DFT results

Within LAK on r2SCAN geometries, an In atom (bonded to 6 O; 3.19 Å from the defect) at an O vacancy holding one H (charge +1; as H on metal; the missing O was bonded to 1 Ga and 3 Zn; nearest metals Ga at 1.8 Å, Zn at 2.1 Å, Zn at 2.4 Å, Zn at 2.5 Å and In at 3.2 Å) in amorphous In-Ga-Zn-O (In:Ga:Zn = 3:2:1) (remark: such values missed their lab check, which had only other elements; a learned potential made the glass) is found to have a quadrupole coupling C_Q of ¹¹⁵In of 255 MHz.
Within r2SCAN+rVV10, the etch step (*N)2(*NH)SiF + HF(g) + NH3(g) → (*N)(*NH)SiF2 + *NH + NH3(g) (HF breaking the Si-N back bond (to *N), with NH3 as the proton's relay) on (0001) surface of β-Si₃N₄ terminated by F (6.0 nm⁻²) and NH (6.0 nm⁻²) (lateral cell size: 1.50 nm²) (remark: the product has a lower form) is found to have a zero-point correction to the reaction energy (from the separated reactants to the separated products) of 0.13 eV.
Within r2SCAN on r2SCAN+rVV10 geometries, a surface Ti atom (bonded to 5 O, and to F of the adsorbate; 0.8 Å below the adsorbate-free surface's top heavy atom) beside intact adsorbed hexafluoroacetylacetone (enol) on bare (101) surface of anatase TiO₂ (adsorbed at a surface density of 0.86 × 10¹⁴ per cm²) (remark: at best metastable, as a reacted form is lower) is found to have a Bader charge of Ti (ground state) of 2.28 e.
An O atom (neighbours Ga at 1.83 Å (which has 4 O), Zn at 1.97 Å (4 O), Zn at 2.03 Å (5 O)) in Ga-Zn-O in the amorphous phase (Ga:Zn at. ratio 1:1) (defect-free cell from quench 8, reconstructed into a lower-energy geometry, 1 eV spectral smearing, energy scale anchored to the experimental peak of ZnO) was studied in LAK with a full core hole on r2SCAN geometries (remark: not checked against measurements; a learned potential made the glass), where its peak cross-section of the O K-edge absorption (1st of 4 peaks) equals 0.94 Mb, its peak cross-section of the O K-edge absorption (2nd of 4 peaks) equals 0.74 Mb, its peak cross-section of the O K-edge absorption (3rd of 4 peaks) equals 0.74 Mb and its peak cross-section of the O K-edge absorption (4th of 4 peaks) equals 0.64 Mb.
subsurface interstitial O under the Sc-terminated ScSi(010) surface (axes c < a < b, the most weakly bound atom of an adsorbed layer of 10.3 O atoms/nm² (6 per cell), with the others left on the surface, most stable site 2.15 to 4.3 Å deep) was studied in rev-vdW-DF2 (remark: a whole plane shifted sideways, so it may depend on the slab's size), where its height of O above the clean surface's top atoms equals -3.81 Å, its distance from O to the nearest Sc equals 2.11 Å, its distance from O to the nearest Si equals 2.53 Å, its distance from O to the nearest other O of the layer equals 5.06 Å and its Bader charge of O equals -1.35 e.
Within DFT-HSE06, the carbon–lanthanum complex (C(O)–La(Hf)) in monoclinic hafnium(IV) oxide (O site with 3 Hf ligands, mean bond length 2.08 Å, net spin moment 1 μB when the charge is +2 and 2 μB when it is +1, metastable geometry at charge +1) (remark: it has rearranged away from the named sites; one charge is never the lowest (negative U); such values missed their lab check) is found to have an emission width at 0 K (electron capture at charge +2) of 0.49 eV.
The nitrogen–nitrogen complex (N(O)–N(O)) in alpha-quartz germanium(IV) oxide (q = -1, S = 1/2, approximately C1 symmetry) was studied in DD-PBE0 on HSE06 geometries (remark: this charge is never the stable one), where its net spin on all the Ge atoms equals 0.01 electrons, its net spin on all the N atoms equals 0.96 electrons and its net spin on all the O atoms equals 0.04 electrons.
Within DFT-HSE06, interstitial O near the β-Ga₂O₃(-201)/a-Al₂O₃ interface (0.7 Å into the β-Ga2O3 from interface 1, bonded to 1 Al + 1 Ga + 1 O at charge +1, bonded to 3 Al at charge -2, Fermi level at the VBM of β-Ga2O3, against O2 molecules) (remark: one site in one model; not checked against measurements) is found to have a formation energy (charge +1) of 0.62 eV and a formation energy (charge 0) of 1.90 eV.